Simulation summary

- CaMgPH (R-3m, rhombohedral), -1% biaxial strain in the (11-20) plane: HSE06 calculated energy band gap 2.0 eV
- ScRbO2 (R-3m): rSCAN calculated energy band gap 1.4 eV
- ScSe (P63mc): GGA-PBEsol calculated energy band gap 0.0 eV
- CaCu2Sn2 (C2/m, monoclinic), on the lattice of SrCu2Sn2: HSE06 calculated energy band gap 0.0 eV